rev-vdW-DF2 run on ZnPt2Rh (Cmmm) finished: bulk modulus = 228 GPa
PET-OMat-S (machine-learned potential) run on Zn4Cd3Te7 (R3m) finished: bulk modulus = 37 GPa
PBEsol run on W3S8O (Cmmm) finished: bulk modulus = 82 GPa
r²SCAN run on PtK2Cl4 (P4/mmm) finished: bulk modulus = 16 GPa
PBEsol run on Al2Ni2Co4NbTi3 (Cm) finished: bulk modulus = 185 GPa
MACE-MPA-0 (machine-learned potential) run on Sn2Ca4SeO7 (Pm) finished: bulk modulus = 89 GPa
PBEsol run on InCu6Li (P-6m2) finished: bulk modulus = 118 GPa
PBEsol run on GaCuAg (P-6m2) finished: bulk modulus = 119 GPa
PET-MAD-S 1.6 (machine-learned potential) run on NbTa2W3 (Amm2) finished: bulk modulus = 176 GPa
SevenNet-l3i5 (machine-learned potential) run on SnAu2Cd (Pm) (remark: doubtful: it relaxed to a cell whose proportions differ from the given one's by over 8%) finished: bulk modulus = 58 GPa
MACE-MPA-0 (machine-learned potential) run on Pb2Ge7Si (Cm) finished: bulk modulus = 51 GPa
PET-OMat-S (machine-learned potential) run on GaFeMn (I4mm) finished: bulk modulus = 109 GPa
PET-OMat-S (machine-learned potential) run on ZnCuAg2 (C2/m) finished: bulk modulus = 100 GPa
PET-MAD-S 1.6+D3(BJ) (machine-learned potential) run on P4SeS (P-1) finished: bulk modulus = 29 GPa
PBEsol run on Ta6W4CuRh (I4/mmm) finished: bulk modulus = 248 GPa
HSE12 run on Hf2CSi (P63/mmc) finished: bulk modulus = 175 GPa
PET-MAD-S 1.6 (machine-learned potential) run on MgGeN2 (P3m1) finished: bulk modulus = 137 GPa
PBEsol run on Ti3C2N (P-3m1) finished: bulk modulus = 279 GPa
vdW-DF2 run on Pt2NaS3 (R-3m) finished: bulk modulus = 40 GPa
PET-OMat-S (machine-learned potential) run on ZrInLiSe3 (P2_1/m) finished: bulk modulus = 27 GPa
PBEsol run on InAuTe2 (R3m) finished: bulk modulus = 49 GPa
PET-OMat-S (machine-learned potential) run on Cu2Y2Te (P-6m2) finished: bulk modulus = 69 GPa
PBEsol run on ZnPtYLa (Amm2) finished: bulk modulus = 75 GPa
HSE06 run on SrMgHfPt2 (I-4m2) finished: bulk modulus = 87 GPa
MACE-MPA-0 (machine-learned potential) run on SnHf3S8 (P2) finished: bulk modulus = 69 GPa
PET-OMat-S (machine-learned potential) run on BiGaS2 (P2/c) finished: bulk modulus = 65 GPa
PBEsol run on Zn4Be2Se2Te3S (Cm) finished: bulk modulus = 62 GPa
PBEsol run on AgPtMo6 (Pm-3) finished: bulk modulus = 267 GPa
PBEsol run on Al3Ga2InP6 (P3m1) finished: bulk modulus = 82 GPa
PET-OMat-S (machine-learned potential) run on BiYMn2O6 (R3) finished: bulk modulus = 112 GPa
PET-OMAD-S (machine-learned potential) run on CuSr2O2Cl (R-3m) finished: bulk modulus = 54 GPa
PET-OMat-S (machine-learned potential) run on Sn3TiC4 (R3m) finished: bulk modulus = 129 GPa